Simulation summary

Compound & System & Method & Remark & Decadic logarithm of the reactive sticking coefficient at 300 °C in the absence of blocking by the layer \\
\hline
cleavage reaction N₂H₄(a) → 2 NH₂(a) on the CH₂CHCHCH₂-covered Ru(0001) facet (2.0 CH₂CHCHCH₂ per square nanometre) & A = 1.02 nm² & harmonic transition-state theory on RPBE//rev-vdW-DF2 & any barrier to entering the layer is left out & -5.2 \\
the reaction CH3OH* → CH3O* + H* on Mo(110) precovered with 2.9 (CH3)3CN per nm² & 1.75 nm² cell & harmonic transition-state theory on rev-vdW-DF2 & this method missed its lab check on clean surfaces' barriers; any barrier to entering the layer is left out & -0.7 \\
reaction Ir(cod)(Cp)* → Ir(cyclo[CCH2CH2CHCHCH2CH2CH])(Cp)* + H* on Ir(111) precovered with 5.6 NH per nm² & 1.61 nm² cell, cod: 1,5-cyclooctadiene & harmonic transition-state theory on RPBE//rev-vdW-DF2 & the layer has a lower arrangement that the search missed; the layer rearranges into a higher form than its reference, and a lower one may exist; the search may have missed a lower arrangement of the layer; may be too fast, as any rise to the separated fragments isn't counted & -24.7 \\
formation of RhCl(CO)* and CO* from RhCl(CO)₂* on the (211) facet of Rh already carrying 7.5 CO* per nm² & A = 1.07 nm² & harmonic transition-state theory on rev-vdW-DF2 & this method missed its lab check on clean surfaces' barriers; the saddle has no imaginary mode on a rigid slab; any barrier to entering the layer is left out; the saddle is mainly another motion than the bond's breaking; may be too fast, as any rise to the separated fragments isn't counted & 0.0 \\